{"formula": "SrCuCrS3", "sg": "Cmcm", "xc": "r2SCAN", "ρ [g cm⁻³]": 4.43, "formation energy with respect to competing phases [meV atom⁻¹]": 48, "cohesive energy of the solid [eV per atom]": 4.30}
{"formula": "hexagonal CaSn2P2", "sg": "P6_3/mmc", "xc": "r2SCAN", "ρ [g cm⁻³]": 3.77, "cohesive energy of the solid [eV per atom]": 3.63}
{"formula": "rhombohedral HfTaN3", "sg": "R3c", "xc": "r2SCAN", "ρ [g cm⁻³]": 11.09, "formation energy with respect to competing phases [meV atom⁻¹]": 39, "cohesive energy of the solid [eV per atom]": 7.25}
{"formula": "rhombohedral InRhO2(OH)2", "sg": "R3m", "xc": "r2SCAN", "ρ [g cm⁻³]": 5.82, "cohesive energy of the solid [eV per atom]": 4.22}
{"formula": "orthorhombic Cd3AsI3", "sg": "Amm2", "xc": "r2SCAN", "ρ [g cm⁻³]": 4.94, "formation energy with respect to competing phases [meV atom⁻¹]": 6, "cohesive energy of the solid [eV per atom]": 1.95}
{"formula": "Mg2ScO2(BO3)", "sg": "P2/m", "xc": "r2SCAN", "ρ [g cm⁻³]": 3.36, "formation energy with respect to competing phases [meV atom⁻¹]": 65, "cohesive energy of the solid [eV per atom]": 6.19}
{"formula": "orthorhombic BaMnAs2", "sg": "Amm2", "xc": "r2SCAN", "ρ [g cm⁻³]": 5.43, "formation energy with respect to competing phases [meV atom⁻¹]": 2, "cohesive energy of the solid [eV per atom]": 3.74}
{"formula": "monoclinic La2Cd9Bi9", "sg": "Cm", "xc": "r2SCAN", "ρ [g cm⁻³]": 7.79, "formation energy with respect to competing phases [meV atom⁻¹]": 82, "cohesive energy of the solid [eV per atom]": 2.09, "density of states at the Fermi energy [per eV per atom]": 0.42}
{"formula": "MgFeInTe4", "sg": "P3m1", "xc": "r2SCAN", "ρ [g cm⁻³]": 5.08, "formation energy with respect to competing phases [meV atom⁻¹]": 87, "cohesive energy of the solid [eV per atom]": 2.98}
{"formula": "tetragonal Cs2CaSnTe4", "sg": "I-42m", "xc": "r²SCAN+rVV10", "ρ [g cm⁻³]": 4.79, "formation energy with respect to competing phases [meV atom⁻¹]": 32, "cohesive energy of the solid [eV per atom]": 3.27}
{"formula": "monoclinic LiCu2F6", "sg": "C2", "xc": "r2SCAN", "ρ [g cm⁻³]": 4.55, "cohesive energy of the solid [eV per atom]": 3.70}
{"formula": "rhombohedral TiFeCo3Ge2", "sg": "R3m", "xc": "r2SCAN", "ρ [g cm⁻³]": 7.89, "formation energy with respect to competing phases [meV atom⁻¹]": 82, "cohesive energy of the solid [eV per atom]": 4.75, "density of states at the Fermi energy [per eV per atom]": 0.17}
{"formula": "hexagonal LuIr2Be3", "sg": "P6/mmm", "xc": "r2SCAN", "ρ [g cm⁻³]": 12.05, "cohesive energy of the solid [eV per atom]": 5.58, "density of states at the Fermi energy [per eV per atom]": 0.59}
{"formula": "cubic Ba4As2Te", "sg": "Fd-3m", "xc": "r2SCAN", "ρ [g cm⁻³]": 4.00, "formation energy with respect to competing phases [meV atom⁻¹]": 76, "cohesive energy of the solid [eV per atom]": 3.80}
{"formula": "cubic CaPd3S4", "sg": "Pm-3n", "xc": "r2SCAN", "ρ [g cm⁻³]": 5.48, "formation energy with respect to competing phases [meV atom⁻¹]": 31, "cohesive energy of the solid [eV per atom]": 4.21, "density of states at the Fermi energy [per eV per atom]": 0.04}
{"formula": "orthorhombic ScFe6Ga6", "sg": "Immm", "xc": "r2SCAN", "ρ [g cm⁻³]": 7.29, "cohesive energy of the solid [eV per atom]": 3.97, "density of states at the Fermi energy [per eV per atom]": 0.376}